{"compound": "sodium mercury fluoride Na2HgF6", "space_group": "#58", "method": "r2SCAN meta-GGA", "calculated density [g/cc]": 4.53, "energy relative to competing phases [meV/atom]": 5, "cohesive energy (E_coh) [eV per atom]": 2.80}
{"compound": "Ba5LaO6", "space_group": "C2/m", "method": "r2SCAN meta-GGA", "calculated density [g/cc]": 6.25, "energy relative to competing phases [meV/atom]": 8, "cohesive energy (E_coh) [eV per atom]": 5.43, "DOS at the Fermi level [per eV per atom]": 0.18}
{"compound": "Mn2La2O3Se2", "space_group": "#139", "method": "r2SCAN meta-GGA", "calculated density [g/cc]": 6.09, "energy relative to competing phases [meV/atom]": -5, "cohesive energy (E_coh) [eV per atom]": 5.64}
{"compound": "La6ZnSi2", "space_group": "Immm", "method": "r2SCAN meta-GGA", "calculated density [g/cc]": 5.80, "energy relative to competing phases [meV/atom]": 30, "cohesive energy (E_coh) [eV per atom]": 4.27, "DOS at the Fermi level [per eV per atom]": 0.79}
{"compound": "Bi3VO7", "space_group": "P-1", "method": "r2SCAN+rVV10", "calculated density [g/cc]": 7.83, "energy relative to competing phases [meV/atom]": 17, "cohesive energy (E_coh) [eV per atom]": 4.76}
{"compound": "Mn2Co3Si", "space_group": "P63/mmc", "method": "DFT (PBEsol)", "calculated density [g/cc]": 7.89, "energy relative to competing phases [meV/atom]": 129, "DOS at the Fermi level [per eV per atom]": 0.88}
{"compound": "BaOsB", "space_group": "Pmmn", "method": "vdW-DF3-opt2", "calculated density [g/cc]": 7.32, "energy relative to competing phases [meV/atom]": 57, "DOS at the Fermi level [per eV per atom]": 1.07}
{"compound": "intermetallic PtAu3", "space_group": "#123", "method": "r2SCAN meta-GGA", "calculated density [g/cc]": 19.30, "energy relative to competing phases [meV/atom]": 23, "cohesive energy (E_coh) [eV per atom]": 3.96, "DOS at the Fermi level [per eV per atom]": 0.38}
{"compound": "copper manganese oxide Cu7Mn11O24", "space_group": "#1", "method": "r2SCAN+U", "calculated density [g/cc]": 5.42, "energy relative to competing phases [meV/atom]": 24, "DOS at the Fermi level [per eV per atom]": 0.06}
{"compound": "calcium zirconium nitride Ca4ZrN4", "space_group": "#2", "method": "r2SCAN meta-GGA", "calculated density [g/cc]": 3.35, "energy relative to competing phases [meV/atom]": -7, "cohesive energy (E_coh) [eV per atom]": 5.01}
{"compound": "magnesium hafnium nitride MgHf2N3", "space_group": "#71", "method": "r2SCAN meta-GGA", "calculated density [g/cc]": 10.44, "energy relative to competing phases [meV/atom]": 18, "cohesive energy (E_coh) [eV per atom]": 6.56, "DOS at the Fermi level [per eV per atom]": 0.18}
{"compound": "intermetallic BaAg4Ga2", "space_group": "#65", "method": "r2SCAN meta-GGA", "calculated density [g/cc]": 7.73, "energy relative to competing phases [meV/atom]": 25, "cohesive energy (E_coh) [eV per atom]": 2.97, "DOS at the Fermi level [per eV per atom]": 0.37}
{"compound": "FeCr2O4", "space_group": "I41/amd", "experimental value": "FeCr2O4 (chromite, spinel, Fd-3m): density = 5.09 g/cm³ (X-ray density)", "method": "r2SCAN+U", "calculated density [g/cc]": 5.02, "energy relative to competing phases [meV/atom]": -50}
{"compound": "neodymium aluminum oxide Nd3AlO6", "space_group": "#36", "method": "r2SCAN meta-GGA", "calculated density [g/cc]": 6.28}
{"compound": "Ti3W2", "space_group": "P42/mnm", "method": "r2SCAN+rVV10", "calculated density [g/cc]": 10.52, "energy relative to competing phases [meV/atom]": 153, "cohesive energy (E_coh) [eV per atom]": 6.20, "DOS at the Fermi level [per eV per atom]": 0.88}
{"compound": "molybdenum boride Mo5B3", "space_group": "#140", "method": "r2SCAN meta-GGA", "calculated density [g/cc]": 9.05, "energy relative to competing phases [meV/atom]": 24, "cohesive energy (E_coh) [eV per atom]": 6.21, "DOS at the Fermi level [per eV per atom]": 0.48}
{"compound": "tantalum sulfide Ta3S2", "space_group": "#39", "method": "r2SCAN meta-GGA", "calculated density [g/cc]": 11.00, "energy relative to competing phases [meV/atom]": -45, "cohesive energy (E_coh) [eV per atom]": 6.84, "DOS at the Fermi level [per eV per atom]": 0.07}
{"compound": "wolframite-type WMgO4", "space_group": "#13", "experimental value": "density = 6.89 g/cm³", "method": "r2SCAN+rVV10", "calculated density [g/cc]": 6.96, "energy relative to competing phases [meV/atom]": -110, "cohesive energy (E_coh) [eV per atom]": 6.30}
{"compound": "KSbB2O6", "space_group": "#9", "method": "r2SCAN meta-GGA", "calculated density [g/cc]": 3.75, "energy relative to competing phases [meV/atom]": -7, "cohesive energy (E_coh) [eV per atom]": 5.50}
{"compound": "titanium molybdenum germanide Ti2MoGe2", "space_group": "#127", "method": "DFT (PBEsol)", "calculated density [g/cc]": 7.35, "energy relative to competing phases [meV/atom]": -7, "DOS at the Fermi level [per eV per atom]": 0.34}
{"compound": "Sc2NiSi", "space_group": "P21/m", "method": "r2SCAN+rVV10", "calculated density [g/cc]": 4.23, "energy relative to competing phases [meV/atom]": 40, "cohesive energy (E_coh) [eV per atom]": 5.25, "DOS at the Fermi level [per eV per atom]": 0.19}
{"compound": "GaAg2BSe4", "space_group": "#82", "method": "r2SCAN+rVV10", "calculated density [g/cc]": 5.88, "energy relative to competing phases [meV/atom]": 24, "cohesive energy (E_coh) [eV per atom]": 3.63}
{"compound": "Hg2TeS", "space_group": "#156", "method": "r2SCAN+rVV10", "calculated density [g/cc]": 7.74, "energy relative to competing phases [meV/atom]": 70, "cohesive energy (E_coh) [eV per atom]": 1.90, "DOS at the Fermi level [per eV per atom]": 0.05}
{"compound": "Mg2CdTeSe2", "space_group": "Cmc21", "method": "r2SCAN meta-GGA", "calculated density [g/cc]": 4.23, "energy relative to competing phases [meV/atom]": 46, "cohesive energy (E_coh) [eV per atom]": 3.10}
{"compound": "CdLiBO3", "space_group": "#2", "experimental value": "density = 4.5 g/cm³ (α, triclinic)", "method": "r2SCAN meta-GGA", "calculated density [g/cc]": 4.50, "energy relative to competing phases [meV/atom]": -18, "cohesive energy (E_coh) [eV per atom]": 5.04}
{"compound": "zirconium sulfide ZrS", "space_group": "#129", "method": "r2SCAN meta-GGA", "calculated density [g/cc]": 5.68, "energy relative to competing phases [meV/atom]": 197, "cohesive energy (E_coh) [eV per atom]": 5.99, "DOS at the Fermi level [per eV per atom]": 0.67}
{"compound": "intermetallic Ti4TaAl3", "space_group": "#123", "method": "r2SCAN meta-GGA", "calculated density [g/cc]": 5.73, "energy relative to competing phases [meV/atom]": 34, "cohesive energy (E_coh) [eV per atom]": 5.02, "DOS at the Fermi level [per eV per atom]": 0.67}
{"compound": "intermetallic HoTi2Ga4", "space_group": "#139", "method": "r2SCAN meta-GGA", "calculated density [g/cc]": 7.30, "energy relative to competing phases [meV/atom]": 13, "DOS at the Fermi level [per eV per atom]": 0.51}
{"compound": "vanadium cobalt phosphide VCoP", "space_group": "#62", "method": "r2SCAN meta-GGA", "calculated density [g/cc]": 6.85, "energy relative to competing phases [meV/atom]": -151, "cohesive energy (E_coh) [eV per atom]": 5.10, "DOS at the Fermi level [per eV per atom]": 0.07}
{"compound": "intermetallic Li3TiIn4", "space_group": "#123", "method": "r2SCAN meta-GGA", "calculated density [g/cc]": 5.76, "energy relative to competing phases [meV/atom]": 38, "DOS at the Fermi level [per eV per atom]": 0.41}
{"compound": "LaIn2Bi", "space_group": "P4/mmm", "method": "r2SCAN+rVV10", "calculated density [g/cc]": 8.52, "energy relative to competing phases [meV/atom]": 19, "cohesive energy (E_coh) [eV per atom]": 3.65, "DOS at the Fermi level [per eV per atom]": 0.48}
{"compound": "silver mercury gallium telluride AgHg2GaTe4", "space_group": "#121", "method": "r2SCAN+rVV10", "calculated density [g/cc]": 6.98, "energy relative to competing phases [meV/atom]": 3, "cohesive energy (E_coh) [eV per atom]": 2.44}